DFT results

Within r2SCAN+rVV10, the etch step (*CH2)SiF(CH3)2 + H2O(g) → *CH3 + SiF(CH3)2(OH)(g) (H2O breaking the last Si-C back bond) on α-cristobalite SiO2(101) surface with 4.9 single silanols/nm² (A_cell = 1.63 nm²) is found to have a Si-O distance at the transition state (a bond that the reaction forms) of 1.85 Å, a C-H distance at the transition state (a bond that the reaction forms) of 1.31 Å, a scissile O–H bond length in the transition structure of 1.31 Å, a scissile Si–C bond length in the transition structure of 2.22 Å and a transition-state imaginary frequency ν‡ (lower limit) of 1028 cm⁻¹.
An In atom (bonded to 5 O; 3.72 Å from the defect) at an O vacancy holding one H (charge +1; as H on metal; the missing O was bonded to 3 In; nearest metals In at 2.1 Å, In at 2.2 Å, In at 2.2 Å, In at 3.0 Å and In at 3.5 Å) in amorphous In-Ga-Zn oxide (In:Ga:Zn = 4:1:1) was studied in HSE06 on r2SCAN geometries (remark: such values missed their lab check, which had only other elements; a learned potential made the glass), where its ¹¹⁵In nuclear quadrupole coupling constant (C_Q) equals 305 MHz.
Within HSE06 on r2SCAN geometries, an O atom (bonded to 1 Ga and 3 Zn; 3.37 Å from the defect) at an O vacancy (charge 0; the missing O was bonded to 2 Ga and 1 Zn; nearest metals Zn at 1.5 Å, Ga at 1.9 Å, Ga at 2.4 Å, Zn at 3.2 Å and Zn at 3.4 Å) in amorphous Ga-Zn oxide (Ga:Zn = 1:2) (remark: such values missed their lab check; a learned potential made the glass) is found to have a ¹⁷O C_Q of 2.01 MHz.
Within r2SCAN ΔSCF on r2SCAN+rVV10 geometries, a surface C atom (bonded to 3 Si, and to C of the adsorbate; 0.1 Å above the adsorbate-free surface's top heavy atom) beside intact adsorbed aniline on bare 4H-SiC(11-20) (coverage 0.93 per nm²) is found to have an EB(C 1s) (adsorbate-free surface E_vac = 0, calibrated to one experimental line) of 289.25 eV, a ΔEB(C 1s) relative to the substrate line of 1.44 eV, an initial-state contribution to the C 1s core-level shift relative to the substrate peak of 1.52 eV and a final-state relaxation term in BE(C 1s) − BE(substrate C 1s) of -0.08 eV.
Within rev-vdW-DF2, an ordered monolayer of the phosphonic acid C18H39O3P (R-PO(OH)2 → RPO3* + H2, R = octadecyl) on pristine Au(111) (areal density 4.58 nm⁻², 1-molecule supercell) (remark: without the herringbone reconstruction) is found to have a number of tail bonds in the gauche conformation of 0 per cell, a mean molecule–substrate bond count of 3 per molecule and a mean bond length between adsorbate O and surface Au of 2.14 Å.
Sn-site In (In_Sn) in cassiterite (tin(IV) oxide) (charge +1, spin 1, about C2v symmetry, nucleus: O with 2 Sn at 2.17 to 2.18 Å and 1 In at 2.31 Å, with the most spin, mean of 2 alike) was studied in PBEsol on HSE06 geometries (remark: not a gapped ground state in this method), where its ¹⁷O hyperfine coupling (Axx + Ayy + Azz)/3 equals -9.60 MHz, its ¹⁷O dipolar hyperfine coupling T (A∥ = a_iso + 2T) equals -37.5 MHz, its oxygen-17 quadrupole coupling constant (QCC) equals -4.69 MHz and its site spin magnetisation (Voronoi-cell integration) equals 0.525 electrons.
The complex formed by Zr-site Hf and O-site N (Hf_Zr–N_O) in monoclinic zirconium(IV) oxide (P21/c) (charge 0, spin 1/2, on the O site with 3 Zr at a mean 2.09 Å, about C1 symmetry, nucleus: O with 3 Zr at 2.05 to 2.15 Å, 2.83 Å from the atom with the most spin) was studied in r2SCAN on HSE06 geometries (remark: this charge is never the stable one), where its site spin magnetisation (Voronoi-cell integration) equals 0.029 electrons.
Within r2SCAN with a full core hole, an O atom (neighbours Ga at 1.86 Å (which has 4 O), Ga at 1.87 Å (5 O), Ga at 1.87 Å (5 O)) in non-crystalline Ga-Zn oxide of metal composition Ga:Zn = 5:1 (non-defective cell, melt-quench realization 1, spectrum broadened by 1 eV, photon energies calibrated using the experimental ZnO peak) (remark: not checked against measurements; a learned potential made the glass) is found to have an O K-edge absorption cross section at the 1st of 3 peaks of 1.21 Mb, an O K-edge XAS intensity at the top of peak 2 of 3 (as a cross section) of 1.22 Mb and an O K-edge XAS peak height (absolute cross section, 3rd of 3 peaks) of 0.41 Mb.
Within RPBE//rev-vdW-DF2, SiH3SiH2(ads) on (Co,Si)-terminated CoSi(100) with CH2CHCH2(ads) already present at 3.4 nm⁻² (slab cell with a surface area of 1.17 nm²) (remark: the same calculation in rev-vdW-DF2 missed its lab check on clean surfaces; the layer rearranges into a higher form than its reference, and a lower one may exist) is found to have an E_form using SiH4 gas and H2 gas as references of 0.30 eV and an adsorption energy difference from the bare surface (positive if weaker) of 1.80 eV.
Interstitial H (charge -1; 4.1 Å into the amorphous SiO2 from the interface; nearest its centre are H at 0.0 Å, Si at 1.5 Å and O at 2.5 Å) in a stack of HfO2 (monoclinic, (001) orientation) on SiO2 (amorphous) was studied in PBEsol on HSE06 geometries (remark: atoms' shifts narrowly missed their lab check; one small model of the interface), where its change in initial-state Si 2p binding energy caused by the defect at one atom 1.5 Å from its centre equals -0.75 eV, its mean initial-state O 1s core-level shift (CLS) in binding energy due to the defect for 3 atoms at 2.5 Å from its centre equals -0.43 eV, its change in initial-state O 1s binding energy caused by the defect at one atom 2.6 Å from its centre equals -0.01 eV, its change in initial-state O 1s binding energy caused by the defect at one atom 2.9 Å from its centre equals 0.00 eV, its change in initial-state Si 2p binding energy caused by the defect at one atom 3.1 Å from its centre equals -0.01 eV and its change in initial-state O 1s binding energy caused by the defect at one atom 3.2 Å from its centre equals 0.03 eV.
The complex formed by O-site C and Hf-site Y (C_O–Y_Hf) in baddeleyite-type hafnium(IV) oxide (charge +2, spin 1/2, on the O site with 3 Hf at a mean 2.08 Å, about C1 symmetry, nucleus: Hf with 6 O at 2.06 to 2.22 Å and 1 C at 2.30 Å, 2.3 Å from the atom with the most spin) was studied in DFT-HSE06 (remark: the isotropic part lacks core polarization), where its ¹⁷⁷Hf HFC principal value Aii (lowest in magnitude) equals 25.2 MHz, its hafnium-177 hyperfine interaction tensor eigenvalue with the middle absolute value equals 30.6 MHz and its principal component of A(¹⁷⁷Hf) with the largest absolute value equals 62.9 MHz.
a shorted capacitor of polar (Pca21) Hf0.5Zr0.5O2 (001) between O-ended RuO2(100) electrodes (8 cation planes thick, ordered alloy, rutile RuO2 strained to fit the film, abrupt single-domain model, polarization counted from cubic fluorite, with 1/2 O removed and 1/2 N added for each outermost cation at its top interface, polarized away from the top interface) was studied in RPBE on r2SCAN+rVV10 geometries (remark: not checked against measurements; an electrode reconstructed; an energy is sensitive to spin; the reference film became distorted at an interface; includes any change in the interface's reconstruction), where its energy change from the stoichiometric interface (relative to O2 and N2 at 0 K, uncorrected) equals 2.47 eV per O replaced.
a bilayer of ZrSSe (Se-Zr-S from the bottom) on GaSe sliding from AbbA BcA to AbbA CaB stacking (sites lettered from the bottom, anions in capitals, strained to a common lattice) was studied in r2SCAN+rVV10 (remark: not checked against measurements; the shear stress is rough), where its peak interlayer shear stress (out of AbbA BcA stacking) equals 346 MPa.
C6H6 on Si/Ti-terminated Ti5Si3(0001) was studied in RPBE//rev-vdW-DF2 (remark: the same calculation in rev-vdW-DF2 missed its lab check on binding energies; the program warned about an electronic state), where its Gibbs free energy change on adsorption (harmonic) at 200 °C and 10 Pa equals 0.84 eV, its Gibbs free energy change on adsorption (harmonic) at 300 °C and 10 Pa equals 1.10 eV and its Gibbs free energy change on adsorption (harmonic) at 400 °C and 10 Pa equals 1.35 eV.
A surface Cu atom (bonded to 9 Cu, and to N of the adsorbate; 0.2 Å above the adsorbate-free surface's top heavy atom) beside intact adsorbed As(NMe2)3 on bare Cu(111) (coverage 1.14 per nm²) was studied in r2SCAN+rVV10, where its shortest Cu–Cu bond equals 2.51 Å, its largest bonded Cu–Cu distance equals 2.62 Å and its r(Cu_surf–N_ads) equals 2.19 Å.
Within DFT-r2SCAN, ZnTe (F-43m) with Al on 6.25% of the Zn sites (1.1×10²¹ cm⁻³) (periodic array of neutral dopants, at the undoped r2SCAN+rVV10 lattice, no spin-orbit coupling) (remark: the same calculation in HSE06 missed its lab check) is found to have a calculated dopant-induced band-gap change ΔEg between host-derived band edges of -0.010 eV.
Within r2SCAN on HSE06 geometries, the complex formed by Mg-site Al and a Mg vacancy (Al_Mg–V_Mg) in rock-salt magnesium monoxide (charge +1, spin 1, about C2v symmetry, nucleus: Mg with 6 O at 2.04 to 2.15 Å, 2.15 Å from the atom with the most spin, mean of 4 alike) (remark: the isotropic part lacks core polarization) is found to have an isotropic part of the ²⁵Mg hyperfine tensor of 1.19 MHz and a ²⁵Mg axial hyperfine parameter b (A∥ = a + 2b) of -0.06 MHz.
Adsorbed C* on the (111) facet of elemental rhodium (Fm-3m) (step-bound C* with 1 Rh_edge, 1 Rh_terrace and 2 Rh_foot as bonded neighbors, 1 C* per 8.0 Å of close-packed B step (triangular microfacet), unreconstructed vicinal (332), 12.3 Å terraces) was studied in DFT-PBEsol (remark: not checked against measurements), where its ΔE vs. lowest-energy terrace site equals -0.35 eV.
an interstitial Sc atom in a-SiC:H with 42% H (+1 charge state, average over supercells) was studied in PBEsol on r2SCAN geometries (remark: not checked against measurements; the glass is a bond-switching model; a lower path may be missing), where its diffusion barrier for 10 Å of travel starting at the global-minimum site equals 2.77 eV.
Within rev-vdW-DF2, COH adsorbed on θ-CuAl2(101) (Al/Cu-terminated) is found to have a shortest C–Al bond length between adsorbate and surface of 1.98 Å, a shortest O–Al bond length between adsorbate and surface of 1.98 Å, a C–O bond length in the adsorbate of 1.52 Å and an O–H bond length in the adsorbate of 1.00 Å.
A Cl atom (bonded to Si, and to Ti of the surface; one of 2 alike) of intact adsorbed SiH2Cl2 on clean anatase-TiO2(101) slab (θ = 0.86 nm⁻²) was studied in PBEsol ΔSCF on r2SCAN+rVV10 geometries (remark: not checked against measurements; at best metastable, as a reacted form is lower), where its ΔBE(Cl 2p3/2) vs. Cl bonded to Si in SiH2Cl2(g) equals -0.52 eV.
The complex formed by N-site O and an Al vacancy (O_N–V_Al) in wurtzite aluminium nitride (defect charge 0, Cs point symmetry) was studied in RPBE at r2SCAN's lattice (remark: the ground state's spin is unsure), where its average distance between the defect O atom and 3 neighboring Al atoms equals 1.830 Å.
An O atom (bonded to 2 Si at 1.62 to 1.64 Å with an angle of 131°; 2.5 Å from the defect's centre; 2.9 Å into the amorphous SiO2 from the interface) at an O vacancy (charge 0; 2.7 Å into the amorphous SiO2 from the interface) in a stack of SiO2 on Si(001) under 1.5% biaxial compression was studied in HSE06 ΔSCF (remark: atoms' shifts narrowly missed their lab check; one small model of the interface), where its O 1s core-level shift relative to the same atom in the defect-free structure equals -0.30 eV.
Within r2SCAN+rVV10 on rescaled PBEsol geometries, a cobalt metal(401) slab (Fm-3m) (unreconstructed (100) vicinal) (remark: not checked against measurements) is found to have a surface formation energy of 3.09 J/m2. In experiments on Co (Fm-3m), the mean surface energy is 2.282 J/m² (high temperature, near melting point).